DFT results

Gd₂CoGe₂ (space group C2/m) was studied in r²SCAN, where its mean atomic volume equals 20.4 Å3/atom. Within r2SCAN+rVV10, Y₆BiS₄ (space group Cmcm) is found to have a theoretical band-gap energy of 0.00 eV. weberite-type Pr₃NbO₇ was studied in HSE (remark: without spin-orbit coupling), where its electron complexity factor (HSE06) equals 4.6, its HSE06 electron effective mass along the lightest direction equals 0.93 m_0, its smallest HSE06-calculated vertical energy difference between the electron band and the next band near the CB edge equals 0.18 eV, its assured electron Fermi-surface complexity factor Nv*K* at the HSE06 level equals 3.9, its assured electron density-of-states effective mass (HSE06) equals 5.76 m_0 and its minimum vertical separation between the two lowest conduction bands near the CBM (HSE06, up to 5 eV) equals 0.18 eV. The (101̄4) surface plane of KZn₄As₂P (space group R3̄m) was studied in r2SCAN+rVV10, where its ionization potential (semilocal DFT) equals 3.54 eV and its CBM depth below vacuum (semi-local functional) equals 3.39 eV.